Computed values

r2SCAN shifted to the HSE06 gap predicts that AcZnGeH (P3m1) has a calculated absorption onset relative to the band gap of 0.91 eV, a photon energy at which the direct absorption coefficient reaches 10 μm⁻¹ of 1.94 eV, a 589 nm absorption coefficient due to k-conserving transitions of 49 per μm and an ideal PCE at 0.5 μm absorber thickness (direct transitions only) of 9.6 %.
r2SCAN shifted to the HSE06 gap gives Li4SrSb2 (R-3m) a calculated absorption onset relative to the band gap of 1.14 eV, a photon energy at which the direct absorption coefficient reaches 10 μm⁻¹ of 2.48 eV, a 589 nm absorption coefficient due to k-conserving transitions of 0.055 per μm and an ideal PCE at 0.5 μm absorber thickness (direct transitions only) of 7.1 %.
r2SCAN+rVV10 shifted to the HSE06 gap predicts that Sr6S5 (C2/m) has a calculated absorption onset relative to the band gap of 0.22 eV, a photon energy at which the direct absorption coefficient reaches 10 μm⁻¹ of 1.73 eV, a 589 nm absorption coefficient due to k-conserving transitions of 16 per μm and an ideal PCE at 0.5 μm absorber thickness (direct transitions only) of 19.9 %.
r2SCAN+rVV10 shifted to the HSE06 gap gives RbYTe2 (P6_3/mmc) a calculated absorption onset relative to the band gap of 0.90 eV, a photon energy at which the direct absorption coefficient reaches 10 μm⁻¹ of 3.04 eV, a 589 nm absorption coefficient due to k-conserving transitions of 0.00 per μm and an ideal PCE at 0.5 μm absorber thickness (direct transitions only) of 3.5 %.
r2SCAN shifted to the HSE06 gap gives Pa(SO4)2Br (P-3m1) a calculated absorption onset relative to the band gap of 0.06 eV, a photon energy at which the direct absorption coefficient reaches 10 μm⁻¹ of 2.82 eV, a 589 nm absorption coefficient due to k-conserving transitions of 0.00 per μm and an ideal PCE at 0.5 μm absorber thickness (direct transitions only) of 8.8 %.
r2SCAN+rVV10 shifted to the HSE06 gap predicts that GeAtBr (P3m1) has a calculated absorption onset relative to the band gap of 0.26 eV, a photon energy at which the direct absorption coefficient reaches 10 μm⁻¹ of 2.93 eV, a 589 nm absorption coefficient due to k-conserving transitions of 0.00 per μm and an ideal PCE at 0.5 μm absorber thickness (direct transitions only) of 10.6 %.
r2SCAN shifted to the HSE06 gap predicts that RuSiP3O11 (R-3c) has a calculated absorption onset relative to the band gap of 0.05 eV, a photon energy at which the direct absorption coefficient reaches 10 μm⁻¹ of 5.41 eV, a 589 nm absorption coefficient due to k-conserving transitions of 0.00 per μm and an ideal PCE at 0.5 μm absorber thickness (direct transitions only) of 5.5 %.
r2SCAN+U shifted to the HSE06 gap gives MgMn2V4O12 (C2) a calculated absorption onset relative to the band gap of 0.00 eV, a photon energy at which the direct absorption coefficient reaches 10 μm⁻¹ of 2.71 eV, a 589 nm absorption coefficient due to k-conserving transitions of 0.00 per μm and an ideal PCE at 0.5 μm absorber thickness (direct transitions only) of 16.4 %.